First-principles data

At the SevenNet-0 (machine-learned potential) level, the (100) face of YNi2Si2 (I4/mmm, no. 139) (4.0 Å thick) shows a surface formation energy of 1.4 J m⁻².